Boltzmann equation in r2SCAN run on ilmenite-type calcium stannate, temperature: 300 finished: r2SCAN direction-averaged lattice thermal conductivity κ_L at 300 K = 12.4 W/mK, lowest directional κ_L at 300 K (r2SCAN, phonon BTE) = 9.51 W/mK, κ_L,max/κ_L,min at 300 K (r2SCAN, BTE) = 1.45, average phonon linewidth-to-frequency ratio at 300 K from the Boltzmann transport equation with r2SCAN = 1.48 %, coherence fraction κ_C/(κ_P + κ_C) at 300 K from r2SCAN BTE calculations = 2.30 %; vs experiment: CaSnO3 (Pnma): thermal conductivity = 0.0302 W/(cm K) (ceramic, 317.9 K, sample density 5.08 g/cm3, water absorption 0.57%, longitudinal heat flow)
BSE on r2SCAN run on Cs2PtF6 (cesium hexafluoroplatinate(IV)) in P-3m1 finished: F K-edge linear dichroism = 0.42 Mb, Bethe-Salpeter exciton binding energy E_b of the first F 1s absorption peak = 4.5 eV
PBEsol run on Zr5Ge3 in P6_3/mcm finished: resistivity ρ at 300 K = 40 micro-ohm cm; vs experiment: resistivity = 166 μΩ cm
a fit to the RPA's screening (on r2SCAN's bands) run on As4S5 (tetraarsenic pentasulfide) in P2_1 finished: screening parameter = 1.20 Å⁻¹
r2SCAN, at 300 K with vibrations run on CaMn2As2 in P-3m1 finished: vibrationally corrected r²SCAN volume at 300 K = 21.82 Å^3/atom
AMSET without the carriers' screening of phonons (r2SCAN's bands fitted to HSE06's, with spin-orbit coupling) run on CsZnAuSe2 in Cmme finished: relative contribution of polar optical phonons to electron scattering in the pure crystal at 900 K = 96 %, best-to-worst-axis S²σ ratio at 900 K from AMSET, at the electron concentration that maximizes the best-axis S²σ = 2.8, AMSET power factor at 900 K and optimal electron doping along the most favourable axis = 14.2 μW/(cm K²), electrical conductivity at an electron concentration of 10¹⁹ cm⁻³ and 900 K (AMSET) = 12 S/cm, electron mobility at n = 10¹⁹ cm⁻³ and 900 K (AMSET) = 7 cm2/V·s
r2SCAN run on Ga2AlN3 in Imm2 finished: max. principal κ_L (300 K, BTE, r2SCAN) = 149.62 W/mK, increase in κ_L from natural abundance to isotopically pure at 300 K in r2SCAN = 7.9 %
r2SCAN run on CdP4 (cadmium tetraphosphide) in P2_1/c finished: elastic shear modulus = 32 GPa, Young modulus = 83 GPa
r2SCAN run on FeCo7 in Im-3m finished: r2SCAN full-QHA average linear CTE at 300 K = 8.1 10⁻⁶/K, r²SCAN fraction of the positive part of CTE(300 K) compensated by modes with γ_i < 0 = 0.00 %
BSE on r2SCAN run on CsNa2P in Pmmn finished: P K-edge linear dichroism = 0.19 Mb, Bethe-Salpeter exciton binding energy E_b of the first P 1s absorption peak = -1.1 eV
r2SCAN, from the optical spectrum run on A15 trimolybdenum silicide in Pm-3n finished: Drude plasma frequency = 5.85 eV
Boltzmann equation in r2SCAN run on ZnBeSe2 in I-42d finished: coherence fraction κ_C/(κ_P + κ_C) at 300 K from r2SCAN BTE calculations = 0.98 %, κ_L,max/κ_L,min at 300 K (r2SCAN, BTE) = 1.02, lowest directional κ_L at 300 K (r2SCAN, phonon BTE) = 17.76 W/mK, average phonon linewidth-to-frequency ratio at 300 K from the Boltzmann transport equation with r2SCAN = 0.55 %, average lattice thermal conductivity at 300 K from the Boltzmann transport equation with r2SCAN = 17.89 W/mK, average lattice thermal conductivity at 300 K for a grain size of 20 nm (r2SCAN) = 3.52 W/mK
Meep, on r2SCAN run on CsCl-type FeCo finished: wire-grid PER at 365 nm = 39.3 dB, wire-grid polarizer transmittance at 365 nm = 66 %
r2SCAN+U run on Sr2NiUO6 in P21/c finished: atomic volume = 14 Å^3/atom
r2SCAN+DMFT at 600 K with a fixed double counting, paramagnetic, with an assumed rate for phonons run on Fe5GaAl2 in I4/mmm finished: ρ_DMFT(600 K) = 121 micro-ohm cm, Seebeck coefficient S of the paramagnetic phase at T = 600 K from DMFT = 21 uV/K
r2SCAN+rVV10, for the best-conducting or the mean polarisation run on La3SiN in Pnma (remark: above a zero of ε1 at 1.11 eV that is too damped to count) finished: lowest plasmon excitation energy (polarization-averaged or polarized along the best-conducting direction) = 11.94 eV